DFT results

I3NbTe in P2/c was studied in rev-vdW-DF2, where its effective mass of electrons equals 0.93 m₀.

F8Ni2SrZn in Cmmm was studied in r2SCAN+rVV10 (remark: doubtful), where its effective mass of electrons equals 6.60 m₀.

Cs2GeBr4ClI in I4mm was studied in r2SCAN, where its effective mass of electrons equals 0.40 m₀.

Within LDA, a 2D form of ordered Zr0.5Ti0.5S2 in P2/m (1L) (remark: doubtful: the gap is so narrow that the bands may be inverted) is found to have an effective mass of electrons of 0.43 m₀.

Within PBEsol+U, CdO6Sn2Zn in R32 is found to have an effective mass of electrons of 0.16 m₀.

In2Al2GaP3S3 in Pmm2 was studied in r2SCAN (remark: doubtful), where its effective mass of electrons equals 0.27 m₀.

Within TM, Ga3S2Se in Cm (remark: doubtful) is found to have an effective mass of electrons of 0.20 m₀.

Within rSCAN, BaO3Sb in C2/m (remark: doubtful) is found to have an effective mass of electrons of 0.27 m₀.